Calculations on splitting of CHOH* into co-products CH* and OH* on the (110) face of molybdenum with RPBE//rev-vdW-DF2 yield an activation barrier from the adsorbed reactant of 0.17 eV.